At the MACE-MPA-0 (machine-learned potential) level, HfGeTiO$_{6}$ (No. 156) (remark: without LO-TO splitting) shows a maximum zone-center phonon frequency (no LO-TO splitting) of 580 cm^-1.